DFT results

rhombohedral ZnInGaO$_4$ (space group R3m), cerium incorporated on the zinc sublattice, ordered structure, charge state +2, phonon-carrier scattering neglected, defect concentration 1×10²⁰ cm⁻³, directionally averaged
functional: PBEsol (partly with r2SCAN force constants) + T-matrix and Boltzmann transport
remark: the same calculation in r2SCAN missed its lab check on dopants that give free carriers; the real, disordered material conducts heat much less well
lattice thermal conductivity at 300 K (with only the defect's mass change): 19.5 W/(m K)

3C-SiC, copper incorporated on the carbon sublattice, charge state +2, 1 unpaired electron, free-carrier scattering neglected
functional: r2SCAN + T-matrix and Boltzmann transport
remark: this method missed its lab check on dopants that give free carriers; the defect's scattering is probably a little low; leaves out scattering by the defect's spin or reorientation; may not be converged in the phonon mesh; rough, as its electronic state depends on the k-points
lattice thermal conductivity at 300 K (1e17 defects/cm³): 500 W/(m K)
lattice thermal conductivity at 300 K (1e18 defects/cm³): 467 W/(m K)
lattice thermal conductivity at 300 K (1e19 defects/cm³): 337 W/(m K)
lattice thermal conductivity at 300 K (1e20 defects/cm³): 142 W/(m K)